First-principles data

When LiBi4Sb3O14 (C2/c) is calculated with PBEsol, the G_Hill is 65.94 GPa, the VRH-averaged elastic modulus E is 169.7 GPa, the Poisson's ratio (Voigt–Reuss–Hill average) is 0.287, the vL (polycrystal) is 5.235 km/s and the polycrystalline shear wave velocity is 2.862 km/s.
We ran LDA on Cd2SeTe (P-4m2) and found that its G_Hill is 15.53 GPa, its VRH-averaged elastic modulus E is 42.24 GPa, its total energy with respect to the Pmn21 structure is 4.58 meV/atom, its Poisson's ratio (Voigt–Reuss–Hill average) is 0.360 and its vL (polycrystal) is 3.474 km/s.